First-principles data

- TlO₄F in F-43m, #216: SevenNet-l3i5 (machine-learned potential) volume 18 Å³ per atom